DFT results

Crystal	Symmetry	Theory	Remark	Nb5Ru6Pt–Nb5Co6Pt mixing energy (Immm endmembers as reference) [meV atom⁻¹]
PtRu2Co4Nb5	Imm2, no. 44	LDA	doubtful: it includes the strain energy of another functional's geometry	-7.942